First-principles data

We ran r2SCAN+U on tetragonal Ti3FeSr6O14 (P4mm, #99) and found that its Fe 3d orbital occupancy per atom is 5.6, its normalized first moment of the occupied Fe 3d projected density of states about EF is -6.27 eV, its Ti 3d orbital occupancy per atom is 1.9, its normalized first moment of the occupied Ti 3d projected density of states about EF is -3.97 eV, its O 2p orbital occupancy per atom is 5.1 and its normalized first moment of the occupied O 2p projected density of states about EF is -2.80 eV.
When Mg3As2 (R-3c) is calculated with r2SCAN meta-GGA, the As 4s orbital occupancy per atom is 1.8, the barycentre of the filled part of the As 4s band referenced to the valence band edge Ev is -10.27 eV, the As 4p orbital occupancy per atom is 5.0 and the barycentre of the filled part of the As 4p band referenced to the valence band edge Ev is -2.09 eV.